Computed values

* Lu2CoAl8 in P4/mmm, under an applied pressure of 12 GPa: PBEsol volume 15 Å³/atom
* Hf3CrCo5Ni3 in R3m: PBE volume 13 Å³/atom